{"formula": "WSn3S5Se3", "sg": "Cm, No. 8", "case": "neutral W-on-Se antisite defect (site 2 of 3), 24-atom cell, from the pure elements", "xc": "PET-OMat-S (machine-learned potential)", "E_form [eV]": 3.27}
{"formula": "Sc3TaCo4", "sg": "P4/mmm, No. 123", "case": "neutral Ta-on-Co antisite defect (8-fold site), 32-atom cell, from the pure elements", "xc": "SevenNet-l3i5 (machine-learned potential)", "E_form [eV]": 2.78}
{"formula": "MnPt2Cu5", "sg": "Pbam, No. 55", "case": "neutral Mn vacancy, 32-atom cell, from the pure elements", "xc": "r²SCAN", "E_form [eV]": 2.14}
{"formula": "Co5Pd3", "sg": "I4/mmm, No. 139", "case": "neutral Co-on-Pd antisite defect (next to 10 Co and 2 Pd), 32-atom cell, Pd-rich", "xc": "PBEsol", "E_form [eV]": -0.15}